Computed values

We ran r²SCAN+rVV10 on Ta substituting for Nb at a (11-20)-oriented 180° domain wall in R3c LiNbO3 (Y wall, defect charge 0, fractional position (0.5, 0.5, 0.5) in the non-polar parent's rhombohedral cell, areal density one defect per 82 Å²) (remark: not checked against measurements) and found that its Eb (wall step through the defect, easier direction) is 0.174 eV, its activation energy of the single wall step that crosses the defect, taken in the harder direction is 0.174 eV, its overall DW propagation barrier across the defect site (easier direction) is 0.257 eV, its overall barrier to wall passage through the defect, higher-barrier direction is 0.257 eV and its pristine-wall migration barrier for the same area of wall is 0.212 eV. We ran r²SCAN with half a core hole on an O atom (neighbours Ga at 1.86 Å (which has 4 O), In at 2.05 Å (5 O), In at 2.28 Å (6 O), In at 2.57 Å (6 O); 2.08 Å from the defect) at an O vacancy (charge +2; the missing O was bonded to 2 In and 1 Ga; nearest metals In at 2.0 Å, In at 2.2 Å, Ga at 2.3 Å, In at 3.6 Å and Zn at 3.8 Å) in amorphous oxide with a metal composition of In:Ga:Zn = 10:1:1 (remark: such values missed their lab check; a learned potential made the glass; includes a lasting rearrangement of the glass) and found that its O K-edge NEXAFS onset shift referenced to the same atom without the defect is -0.66 eV and its O K-edge NEXAFS centroid shift referenced to the same atom without the defect is 0.00 eV. When electron-impact cracking of HfHCl2 gas to HfHCl⁺ + Cl + 2e⁻ is calculated with ωB97M-V//ωB97X-D3(BJ) (remark: not checked against measurements), the thermochemical onset at 0 K is 12.58 eV. When Si substituting for Al at the 180° domain wall on (21-30) in wurtzite AlN (charge state +1, one defect per 81 Å² of an IDB* kinked every 2½ cells, wall step displacing the kinks, -2% biaxial strain perpendicular to the polarization) is calculated with PBEsol on r²SCAN+rVV10 geometries (remark: not checked against measurements; uncorrected for its images' field, which can attract the wall), the Eb (wall step through the defect, easier direction) is 1.697 eV, the activation energy of the single wall step that crosses the defect, taken in the harder direction is 1.698 eV, the overall DW propagation barrier across the defect site (easier direction) is 1.698 eV and the overall barrier to wall passage through the defect, higher-barrier direction is 1.735 eV.